DFT results

LaZn3PbSi in #194 by WC (remark: doubtful: it includes the strain energy of another functional's geometry) => energy of mixing from LaZn3Si2 and LaZn3Pb2 in the P6/mmm structure 72.05 meV/atom